compound; space group; system; functional; remark; surface energy [J/m2]; lab value
monoclinic YAl3N4; Cm; (010) facet, 8.2 Å film; PBE; -; 1.19; -
chlorargyrite (silver(I) chloride); -; (001) facet, 11.2 Å film; PBE; -; 0.12; -
trigonal Zr3CN2; P-3m1; (10-10) facet, 11.3 Å film; optB88-vdW; doubtful: it includes the strain energy of another functional's geometry; 2.96; -
MgSnCS; R3m; (11-20) surface, 5.7 Å film; MACE-MPA-0 (machine-learned potential); -; -0.21; -
rhombohedral Hg4ZnSeTe4; R3m; (11-20) facet, 4.5 Å film; PBEsol; -; 0.15; -
chalcopyrite AGS; I-42d; (110) facet, 8.2 Å film; rev-vdW-DF2; doubtful: it includes the strain energy of another functional's geometry; 0.51; -
tetragonal CoNi3; I4/mmm; (100) facet, 6.9 Å film; PBEsol; -; 2.71; -
rhombohedral Sb; R-3m; (11-20) surface, 4.4 Å film; r2SCAN; -; 0.28; -
β-silicon nitride; P63/m; (0001) facet, 7.3 Å film; PET-OMat-S (machine-learned potential); -; 2.72; Si3N4 (phase not stated): mean surface energy 1.8 J/m² (powder, clean, not oxidised)
rock-salt hafnium mononitride; Fm-3m; (001) facet, 9.0 Å film; PBEsol; -; 1.81; -
B2 TiOs; Pm-3m; (110) surface, 6.5 Å film; PBEsol; -; 3.24; -
rhombohedral Bi; R-3m; (0001) surface, 7.8 Å film; r2SCAN; -; 0.17; Bi (phase not stated): mean surface energy 0.501 J/m² (509 to 518 K)